Simulation summary

With r²SCAN ΔSCF on r²SCAN+rVV10 geometries, we obtain for an N atom (in F4H2NW; bonded to 2 H and W) of the adsorbed product of the step N-WF5* + NH3 → N-WF4(NH2)* + HF (earlier: WF6 binds at N-H and loses F as HF) on (0001) surface of β-Si3N4 with NH2 and NH coverages of 6.0 and 6.0 nm⁻² (adsorbed at an areal density of 0.67/nm²) (remark: not checked against measurements; the product may have lower forms) a N 1s binding energy shift relative to N bonded to 3 H in gas-phase NH3 of -3.45 eV, an initial-state term of ΔE_B(N 1s) relative to N attached to 3 H in NH3 gas of -0.63 eV and a N 1s final-state shift (screening part only) vs. N bonded to 3 H in NH3(g) of -2.82 eV. Calculations on an N atom (in C4H12N2Sn, which has no bond to the surface; bonded to 2 C and Sn; one of 2 alike) of reacted Sn(NMe2)4 (split into C7H21N3Sn (with CH3 from the slab, with no bond to the surface) and C2H6N (on Si)) on α-cristobalite SiO2(101) surface with 4.9 Si-CH3 groups per nm² (adsorbed at an areal density of 0.61/nm²) with HSE06 ΔSCF on r²SCAN+rVV10 geometries (remark: not checked against measurements; other products may be lower) yield a N 1s binding energy shift with respect to N bound to 2 C and one Sn in gas-phase TDMASn of -1.42 eV.